Formula; Space group; Method; abs. cross section per particle volume (small sphere in water, 400–700 nm) [μm²/μm³]; abs. cross section per particle volume (small sphere in water, 700–1350 nm) [μm²/μm³]
Pt2HfAl; P63/mmc; DFT (r2SCAN); 11; 6.8
LaMg2SnN; P4/mmm; DFT (r2SCAN); 13; 4.4
Ca3Y5Se8; R-3m; DFT (r2SCAN); 23; 27
Fe2MnGa; I4/mmm; DFT (r2SCAN); 19; 5.5
La3RhPd2In2Sn; Amm2; DFT (r2SCAN); 17; 6.3
Ca3MgPt3; Cmcm; DFT (r2SCAN); 25; 7.2
Au8Ga3; Cmmm; DFT (r2SCAN); 21; 1.7
TiNb3Al2C2; P3m1; DFT (r2SCAN); 12; 5.3
Mg3Al2; P4132; DFT (r2SCAN); 5.5; 1.6
BaPdCuSi; R3m; DFT (r2SCAN); 34; 6.0
ScMn6Ge6; P6/mmm; DFT (r2SCAN); 12; 4.0
La2Y2CBi2; I4/mmm; r2SCAN+rVV10; 13; 10